DFT results

crystal; symmetry; functional; conduction-band-edge exchange splitting ΔE_ex (G₀W₀/HSE06 + SOC) [eV]; G0W0(HSE06) quasiparticle gap including SOC [eV]; energy of the lowest unoccupied d state above the CBM (G0W0 on HSE06, with SOC) [eV]
cobalt difluoride; P42/mnm; spin-polarised G0W0 from HSE06 (with PBE+U's spin-orbit coupling added); 0.00; 6.99; 0.82